r2SCAN molecular dynamics gives one impact of a neutral 50 eV Ar atom on initially bare monoclinic HfO2(-111), after adding 10.7 HF per nm² (incident along the normal, on a line that passes 1.26 Å from H 0.3 Å below the top and 1.79 Å from F 0.2 Å below the top, slab at 0 K, depths below the host's highest atom, negative above it) (remark: the total energy wasn't well conserved; one trajectory, not a mean) a gain in potential energy (at 26.6 fs) of 15.61 eV, a gain in potential energy (at 27.8 fs) of 16.60 eV, a gain in potential energy (at 47.2 fs) of 21.38 eV, a gain in potential energy (at 75 fs) of 23.90 eV, a gain in potential energy (at 107.6 fs) of 24.82 eV and a gain in potential energy (at 129.6 fs) of 22.29 eV.